Within r²SCAN, Cu1 Mn4 (space group I4/mmm, #139) is found to have a B0 of 92 GPa.

I8 Li7 Na1 (space group Fm3̄m, #225) was studied in r²SCAN, where its B0 equals 20 GPa.

C1 Sc2 Se1 (space group R3̄m, #166) was studied in r²SCAN, where its B0 equals 122 GPa.

Within r²SCAN, As2 Cr1 Mn2 O2 Sr2 (space group I4/mmm, #139) is found to have a B0 of 71 GPa.